First-principles data

rev-vdW-DF2//r²SCAN+rVV10 predicts that the reaction O-H* + AlMe2(OiPr) → O-AlMe(OiPr)* + CH4 (AlMe2(OiPr) = isopropoxodimethylaluminium) on amorphous HfO₂ surface with an OH density of 6.7 nm⁻² (lateral cell area: 1.19 nm²) (remark: r2SCAN+rVV10 missed its lab check on barriers; includes a rearrangement of the surface; one patch of a glass that a learned potential made) has an activation barrier (from the adsorbed state) of 0.86 eV.